DFT results

DFT-LDA predicts that ordered Sn0.25Si0.75 in Pmmn, No. 59 has a calculated VBM–CBM gap of 0.22 eV.
HSE predicts that francium potassium bromide (Fr3KBr4) in Cmmm, No. 65 has a calculated VBM–CBM gap of 4.92 eV.
HSE gives titanium vanadium chromium nitride (TiVCr2N4) in Pmmm, No. 47 (remark: doubtful) a calculated VBM–CBM gap of 0.00 eV.
GGA-PBEsol predicts that Sr3Zn2P4 in C2/m has a calculated VBM–CBM gap of 0.00 eV.